| Formula | Symmetry | Case | Theory | Remark | Result |
|---|---|---|---|---|---|
| ordered AlAs₀.₂₅Sb₀.₇₅ | No. 25 | - | hybrid DFT (HSE06) | - | theoretical band gap 1.45 eV |
| ordered Al₀.₆Ga₀.₄P₀.₂As₀.₈ | No. 44 | at 0.5 GPa | hybrid DFT (HSE06) | without LO-TO splitting | top optical phonon 431 cm⁻¹ |
| Mg4AuCu | I422 | - | DFT (PBEsol) | - | energy of formation -0.28 eV per atom |
| Ca₃N₂ (tricalcium dinitride) | No. 194 | - | DFT (PBEsol) | without LO-TO splitting | top optical phonon 504 cm⁻¹ |